* Ba(SH)I (space group P6$_3$mc, #186): HSE06 hybrid DFT computed direct gap E$_g$^dir 4.92 eV, computed E$_g$^SOC 4.61 eV, computed SOC-corrected minimum direct gap 4.80 eV
* KTlCuCl$_3$ (space group Cmcm, #63): r2SCAN+rVV10 shifted to the HSE06 gap long-wavelength limit of the optical refractive index n$_∞$ 1.93, high-frequency relative permittivity 3.74, refractive index at 589 nm 1.99, optical birefringence (λ → ∞) 0.013, birefringence at 589 nm 0.025, V$_d$ 20
* CoNiRh (space group Imm2, #44): r2SCAN meta-GGA cobalt site moment 2.15 Bohr magnetons, nickel site moment 0.88 Bohr magnetons, rhodium site moment 0.89 Bohr magnetons
* YBi$_2$WO$_8$ (space group Cmmm, #65): r2SCAN meta-GGA atomic volume 14.5 Å³/atom
* rhodplumsite (Rh$_3$Pb$_2$S$_2$): r2SCAN meta-GGA imaginary dielectric function ε$_2$ (interband only) at 3 eV 14, imaginary dielectric function ε$_2$ (interband only) at 5 eV 7.3
* MoFe2 Laves phase (space group P63/mmc): r2SCAN meta-GGA mean Mo Bader volume 15.7 Å³, mean Fe Bader volume 11.7 Å³
* CuCrO$_3$ (space group P$\bar{1}$, #2): r2SCAN+U 3d orbital population per Cu atom (occupied states) 9.2, VBM-referenced center of mass of the occupied Cu 3d partial DOS -3.87 eV, 3d orbital population per Cr atom (occupied states) 4.0, VBM-referenced center of mass of the occupied Cr 3d partial DOS -3.61 eV, 2p orbital population per O atom (occupied states) 4.9, VBM-referenced center of mass of the occupied O 2p partial DOS -4.00 eV
* CuNiSnS$_4$ (space group Imma, #74): HSE06 hybrid DFT computed band-gap energy 0.00 eV